substrate-free ZrO2 film 2 cation layers thick, cut parallel to the (100) plane of the non-polar Pbcn crystal, clean slab, indexed to a 5.0 × 5.6 × 5.2 Å bulk cell
functional: PBEsol on r2SCAN+rVV10 geometries
remark: not checked against measurements
energy of the uncleaved crystal above the bulk monoclinic phase (space group P21/c): 159.5 meV per cation

freestanding (100)-oriented cubic Fm-3m HfO2 thin film with a thickness of 8 cation layers, uncovered surfaces, symmetry kept fixed
functional: HSE06 on r2SCAN+rVV10 geometries
remark: not checked against measurements
energy of the uncleaved crystal above the bulk monoclinic phase (space group P21/c): 237.2 meV per cation

Pca2_1 Hf0.5Zr0.5O2 (110) slab in vacuum (8 cation layers), P along c, Hf and Zr ordered on alternate planes, F substituted for 3 O per 37 Å² on each face, 2 F per O removed
functional: r2SCAN+rVV10
remark: not checked against measurements
energy of the uncleaved crystal above the bulk monoclinic phase (space group P21/c): 39.3 meV per cation